First-principles data

wurtzite ZnS with Mg on 25% of the cation sites, stress-free, one quasi-random Zn36Mg12S48 cell
functional: HSE06
remark: not checked against measurements
longitudinal sound speed along c at open circuit: 6.01 km/s

wurtzite ZnO with Li on 16.7% of the cation sites and Ga on 16.7% of the cation sites, stress-free, one quasi-random Zn32Li8Ga8O48 cell
functional: r2SCAN+rVV10
remark: not checked against measurements
longitudinal sound speed along c at open circuit: 6.18 km/s

wurtzite-type Zn0.67Mg0.33O containing 8.33 at.% substitutional sulfur on an anion basis, 0 GPa, Zn32Mg16O44S4 quasirandom supercell, single configuration
functional: r2SCAN+rVV10
remark: not checked against measurements
longitudinal sound speed along c at open circuit: 6.81 km/s

hexagonal wurtzite Zn0.67Mg0.33O having Na on 8.33% of its cation sites and compensating vacancies on 4.17% of its O sites, 0 GPa, Zn28Mg16Na4O46 quasirandom supercell, single configuration
functional: PBEsol
remark: not checked against measurements
longitudinal sound speed along c at open circuit: 6.27 km/s

wurtzite ZnS doped with 41.7% Cd on the cation sites, 0 GPa, Zn28Cd20S48 quasirandom supercell, single configuration
functional: PBEsol
remark: not checked against measurements
longitudinal sound speed along c at open circuit: 5.20 km/s

wurtzite ZnO doped with 25% Ca on the cation sites, (0001) film, -2% epitaxial strain, one Zn36Ca12O48 SQS supercell
functional: LDA
remark: not checked against measurements
longitudinal sound speed along c at open circuit: 6.30 km/s

wurtzite-type ZnO containing 8.33 at.% substitutional sulfur on an anion basis, unstrained Zn48O44S4 supercell
functional: LDA
remark: not checked against measurements
longitudinal sound speed along c at open circuit: 6.54 km/s

wurtzite Zn0.67Mg0.33O with Ga on 4.17% of the cation sites and compensating vacancies on 2.08% of the cation sites, stress-free, one quasi-random Zn29Mg16Ga2O48 cell
functional: HSE06
remark: not checked against measurements
longitudinal sound speed along c at open circuit: 6.67 km/s